DFT results

The (110) surface of Al3NbRh2 (#123) (thickness t = 4.2 Å) was studied in HSEsol+SOC, where its theoretical energy gap equals 0.00 eV. Within HSE, a (001) film of IrBiO4 (about 7 Å thick (on the ordered crystal's own axes), with As for the outermost Bi) is found to have a theoretical energy gap of 0.28 eV.